Simulation summary

| Compound | Space group | Case | Theory | Remark | Result |
|---|---|---|---|---|---|
| strontium monoaluminate | Ama2, no. 40 | holes | r2SCAN + SOC | - | Seebeck coefficient at 300 K (doping 1e+18 per cm³) 705 μV/K; Seebeck coefficient at 300 K (doping 1e+19 per cm³) 508 μV/K; Seebeck coefficient at 300 K (doping 1e+20 per cm³) 314 μV/K; Seebeck coefficient at 300 K (doping 1e+21 per cm³) 142 μV/K |
| Lu2MgGe2 | P4/mbm, no. 127 | - | r2SCAN + SOC | The undoped crystal's own electrons and holes change the coefficient by 10 μV/K or more up to 10²¹ per cm³ at 300 K, up to 10²¹ at 600 K and up to 10²¹ at 900 K, and the second set's often at heavier doping and lower temperature too. Those values hang on the overlap, and on giving electrons and holes the same relaxation time. r2SCAN can close a real gap. HSE06 gives these bands no gap | undoped Seebeck coefficient with scattering by density of states (300 K) 8 μV/K; undoped Seebeck coefficient with scattering by density of states (600 K) 10 μV/K; undoped Seebeck coefficient with scattering by density of states (900 K) 10 μV/K |
| Ba3YPtRuO9 | C2/m | at 600 K | r²SCAN | - | lattice thermal conductivity within one 100 nm grain (a) 1.1 W/(m K); lattice thermal conductivity within one 100 nm grain (b) 1.1 W/(m K); lattice thermal conductivity within one 100 nm grain (c) 1.1 W/(m K) |
| half-Heusler NdPdBi | - | - | r2SCAN+rVV10 and r2SCAN | - | largest longitudinal e 0.32 C/m²; largest longitudinal d 4.1 pC/N; largest shear d 7.1 pC/N; size of hydrostatic d 0.0 pC/N; largest longitudinal g 21.0 mV m/N; largest thickness coupling k2 0.4 % |